Calculated properties

When (CH3)3CNH2 adsorbed on (111)-oriented rhodium after prior adsorption of 1.9 C₅H₅ groups per nm² (1.57 nm² surface supercell) is calculated with optB88-vdW//rev-vdW-DF2 (remark: the same calculation in rev-vdW-DF2 missed its lab check on clean surfaces), the Ead (negative = bound) is -1.36 eV. When Mg on Ti's site in anatase TiO2 (I41/amd) (net spin 1 μB at charge -1 and 0 μB at charge -2) is calculated with DD-r2SCAN (remark: one charge is never the lowest (negative U); the host also self-traps holes; from an extrapolated curve; such barriers missed their lab check, and real ones can be far lower), the hole capture barrier Eb (classical, CCD, initial charge state q = -2) is 0.01 eV and the Marcus hole-capture barrier, q = -2 is 0.02 eV. When a C atom (in CH3; bonded to 3 H, and to Si of the surface) of reacted CH2 (turned into CH3 (with H from the slab, on Si)) on Si(111), with one H on each top Si atom (coverage 0.87 per nm²) is calculated with r2SCAN ΔSCF on r2SCAN+rVV10 geometries (remark: other products may be lower), the EB(C 1s) (adsorbate-free surface E_vac = 0, calibrated to one experimental line) is 288.75 eV. When the Y_Al-Ca_Al complex in corundum (Al2O3) (charge 0, spin 1/2, about C1 symmetry, nucleus: Al with 6 O at 1.85 to 1.98 Å, 1.87 Å from the atom with the most spin) is calculated with DFT-HSE06, the aluminum-27 nuclear quadrupole coupling eQV_zz/h is -1.98 MHz, the asymmetry parameter η is 0.87, the Voronoi spin population of the atom is -0.006 electrons, the atomic s spin population ρs (PAW sphere) is -0.002 electrons, the p contribution to the site's PAW-sphere spin magnetisation is -0.004 electrons and the d-projected spin magnetization within the atom's PAW sphere is -0.001 electrons.